DFT results

## α-cristobalite SiO2(101) with 4.9 single silanols per nm², band of the umbrella of CH3 bonded to N (6 modes per cell) at the reacting site after the step Al-O-H* + Hf(NMe2)4 → Al-O-Hf(NMe2)3* + HNMe2 (earlier: AlMe3 monomer binds at O-H and loses Me as CH4, then H2O replaces the grafted group's Me with OH, releasing CH4 (twice)), 1.6 nm² cell
r2SCAN+rVV10 results
remark: not checked against measurements; the product may have lower forms
I_IR per cell (E ⊥ surface): 17 km/mol